DFT results

Within PBEsol, orthorhombic Fe3Pt2Ni3 (Pmmm) (-1% (010) biaxial strain) is found to have a density of electronic states g(E) within roughly 0.2 eV on either side of the Fermi level of 0.718 states/eV per atom, a spin polarization around the Fermi energy of -39.23 %, a maximum site-projected spin moment of 2.828 μB, a total energy per atom referenced to zero strain of 2.444 meV per atom and a mean in-plane stress σ∥ (positive = tensile) of -3.239 GPa.
monoclinic CaMn3Al9 (C2/m) was studied in PBE, where its unit-cell parameter a equals 5.065 Å, its unit cell dimension b equals 12.76 Å, its cell parameter along the c axis equals 6.760 Å and its conventional unit cell angle β equals 111.2 degrees.
Within PBEsol, a sheet of In2GaTe3 (on the lattice of In2GaSe3) is found to have a theoretical direct band gap of 1.243 eV.
Within PW91, tetragonal WO2 (P4_2/mnm) (in the SnO2 lattice) (remark: without LO-TO splitting) is found to have a maximum zone-center phonon frequency (no LO-TO splitting) of 516 cm-1.
Within PBEsol, tetragonal MoAs (I4_1md) is found to have a K0 of 205 GPa.
tetragonal LiInO2 (I4_1/amd) (under an applied pressure of 20 GPa) was studied in PBEsol+D3(BJ), where its volume equals 9 Å^3/atom.
trigonal SnSiC2 (P3m1) (uniaxial ε_[0001] = -3%, ε⊥ = 0) was studied in PBEsol, where its electron band mass equals 0.39 m0.
tetragonal KCuH3 (I4/mcm) (under uniaxial strain of +2.4% in the [110] direction) was studied in PBE+D3(BJ) (remark: doubtful: the cells may differ in a second way, such as a distortion that only some of them made, so their differences needn't come from the stated change; without LO-TO splitting), where its maximum zone-center phonon frequency (no LO-TO splitting) equals 1575 cm-1.
orthorhombic Ti4CN3 (Cmmm) (biaxially strained by +2% in the (001) plane, cell otherwise fixed) was studied in r2SCAN, where its average nearest-neighbor distance equals 2.146 Å, its d_min(Ti–first shell) equals 2.139 Å and its longest center-to-vertex distance in the Ti coordination polyhedron equals 2.209 Å.
A 2D sheet of Ga4TeSeS2 was studied in WC (remark: doubtful), where its EA equals 3.6 eV.
Within LDA, trigonal Ti2VCu3 (P3m1) is found to have a volume of 13 Å^3/atom.
GeSiCSn (Pmn21) (+2% uniaxial strain along [001]) was studied in PBEsol+D3(BJ), where its total energy per atom referenced to zero strain equals 2.450 meV per atom and its stress along the uniaxial loading direction (positive for tension) equals 2.203 GPa.
hexagonal MnFeBi (P-62m) was studied in SCAN (remark: doubtful: it includes the strain energy of another functional's geometry), where its formation energy per atom equals 0.4 eV/atom.
orthorhombic HfPbSi2O8 (Pmmm) was studied in PBE, where its volumetric mass density equals 7.150 g/cm3, its average nearest-neighbor distance equals 1.908 Å, its unit-cell parameter a equals 3.013 Å, its unit cell dimension b equals 6.554 Å, its cell parameter along the c axis equals 6.701 Å and its avg. NN distance at the Hf site (6 neighbors) equals 2.034 Å.
Within PBEsol, rhombohedral YCo3 (R-3m) (-1.6% (0001) biaxial strain) (remark: doubtful) is found to have a total energy per atom referenced to zero strain of 4.999 meV per atom.
A 2D sheet of NbO2 (uniaxial strain εxx = +0.8%, x ∥ shortest lattice vector) was studied in PBE, where its theoretical band-gap energy equals 0.0 eV.